DFT results

| Formula | Case | Functional | Remark | Standard Gibbs energy change at 25 °C [kJ/mol] |
|---|---|---|---|---|
| aqueous conversion of [La(C2H4NO2)(H2O)8]²⁺ (tricapped trigonal prismatic, singlet, ligand bound by 1 carboxyl O) to [La(C2H4NO2)(H2O)6]²⁺ (dodecahedral, singlet, ligand bound by 1 amine N and 1 carboxyl O) | balanced by liquid water; ligand, in any protonation state: glycinate | LC-ωPBE-D3(BJ)/SMD//B3LYP-D4 with no outer waters | not checked against measurements | -19.4 |